Simulation summary

At the TASK level, boron substituting for carbon with added hydrogen close to the interface of SiO₂ with the (0001) and (000-1) faces of 4H-SiC (at a depth of 1.3 Å in 4H-SiC, measured from interface 1 between its Si face (0001) and SiO₂) (remark: one site in one model; one charge is only metastable; includes a wider rearrangement of the stack; its depth differs with its charge; the same calculation in HSE06 missed its lab check) shows a transition level above valence band of 4H-SiC (+2/+1) of -2.20 eV.